{"compound": "hexagonal ordered W0.5Mo0.5C", "space_group": "P-6m2", "method": "PBEsol", "E_f [eV/atom]": -0.24}
{"compound": "trigonal ordered Cd0.5Mg0.5S", "space_group": "P3m1", "method": "PBEsol", "E_f [eV/atom]": -1.02}
{"compound": "cubic AgMo3", "space_group": "Pm-3m", "method": "r²SCAN", "E_f [eV/atom]": 0.44}
{"compound": "rhombohedral ordered AlP0.5As0.5", "space_group": "R3m", "method": "PET-OMAD-S (machine-learned potential)", "E_f [eV/atom]": -0.49}
{"compound": "rhombohedral NbRuCN", "space_group": "R3m", "method": "r²SCAN", "E_f [eV/atom]": -0.40}
{"compound": "zircon-type VYO4", "method": "PBE", "E_f [eV/atom]": -3.03}
{"compound": "InPd2Sb", "space_group": "P-6m2", "method": "PBE", "E_f [eV/atom]": -0.43}
{"compound": "VNbC2", "space_group": "P-6m2", "method": "r²SCAN", "E_f [eV/atom]": -0.48}
{"compound": "tetragonal WGeTa", "space_group": "I4mm", "method": "PBEsol", "E_f [eV/atom]": 0.01}
{"compound": "ScTi3N4", "space_group": "Pm-3m", "method": "PBEsol", "E_f [eV/atom]": -1.97}
{"compound": "hexagonal TiMg3B8", "space_group": "P6/mmm", "method": "PBEsol", "E_f [eV/atom]": -0.32}
{"compound": "trigonal SnAg2Au", "space_group": "P3m1", "method": "RPBE", "E_f [eV/atom]": 0.05}
{"compound": "tetragonal W2Ti", "space_group": "I4/mmm", "method": "PBE", "E_f [eV/atom]": -0.04}
{"compound": "Heusler LiAg2Sn", "space_group": "Fm-3m", "method": "PET-OMat-S (machine-learned potential)", "E_f [eV/atom]": -0.24}
{"compound": "cubic PbS", "space_group": "F-43m", "method": "PBEsol", "E_f [eV/atom]": -0.30, "measured": "PbS (Fm-3m): formation enthalpy = -100.4 kJ/mol (298 K)"}
{"compound": "InScN2", "space_group": "P-4m2", "method": "PBEsol", "E_f [eV/atom]": -0.88}
{"compound": "antifluorite K2Te", "method": "PBE", "E_f [eV/atom]": -1.03}
{"compound": "rhombohedral ordered Sc0.5Ga0.5N", "space_group": "R3m", "method": "PET-OMat-S (machine-learned potential)", "E_f [eV/atom]": -1.02}
{"compound": "tetragonal AlCu2Co", "space_group": "P4/mmm", "method": "PBEsol", "E_f [eV/atom]": -0.21}
{"compound": "TaMoN", "space_group": "P3m1", "method": "r²SCAN", "E_f [eV/atom]": -0.51}
{"compound": "hexagonal MoNbN2", "space_group": "P63/mmc", "method": "r²SCAN", "E_f [eV/atom]": -0.89}
{"compound": "TiMoC", "space_group": "R3m", "method": "MACE-MPA-0 (machine-learned potential)", "E_f [eV/atom]": -0.46}
{"compound": "orthorhombic CuIrW2", "space_group": "Pmm2", "method": "SevenNet-l3i5 (machine-learned potential)", "E_f [eV/atom]": 0.04}
{"compound": "cubic Mo2NbW", "space_group": "Fm-3m", "method": "MACE-MPA-0 (machine-learned potential)", "E_f [eV/atom]": -0.10}
{"compound": "trigonal ordered Zn0.5Hg0.5Se", "space_group": "P3m1", "method": "PBE", "E_f [eV/atom]": -0.44}
{"compound": "cubic CoZrP", "space_group": "F-43m", "method": "LDA", "E_f [eV/atom]": -1.12}
{"compound": "CsCl-type GaCo", "method": "PBE", "remark": "doubtful: it includes the strain energy of another functional's geometry", "E_f [eV/atom]": -0.18, "measured": "formation enthalpy = -71 kJ/mol, or -0.37 eV/atom (B2)"}
{"compound": "hexagonal CuPt", "space_group": "P-6m2", "method": "r²SCAN", "E_f [eV/atom]": -0.16}
{"compound": "trigonal Ga2NP", "space_group": "P3m1", "method": "PET-OMAD-S (machine-learned potential)", "E_f [eV/atom]": -0.25}
{"compound": "trigonal ordered Sb0.5PAs0.5Al", "space_group": "P3m1", "method": "PBEsol", "E_f [eV/atom]": -0.16}
{"compound": "tetragonal Al2RhNi", "space_group": "P4/mmm", "method": "MACE-MPA-0 (machine-learned potential)", "E_f [eV/atom]": -0.86}
{"compound": "trigonal Be2CaP2", "space_group": "P-3m1", "method": "r²SCAN", "E_f [eV/atom]": -0.85}